Simulation summary

ScAl<sub>3</sub>Ge<sub>2</sub>Se<sub>2</sub> (space group I4/mmm, No. 139) by SevenNet-0 (machine-learned potential) (remark: doubtful) => energy of mixing from Sc2GeSe and Al2GeSe in the P4/mmm structure 71.09 meV/atom